DFT results

At the r2SCAN+SOC level, a V_Al× center (next to 8 Al, 2 Rh and 2 Ti) in TiRh2Al8 (space group #71) (33-site supercell) shows a density of states within about 0.4 eV of the Fermi level of 0.409 states/eV per atom.
According to r2SCAN+rVV10, a neutral Hf-on-Ge antisite (6-fold site) in Hf2ZrFe4Ge4 (space group C2/m) (33-atom cell) (remark: doubtful: the cells may differ in a second way, such as a distortion that only some of them made, so their differences needn't come from the stated change) has a density of states within about 0.4 eV of the Fermi level of 0.550 states/eV per atom and a spin polarisation near the Fermi level of -32.69 %.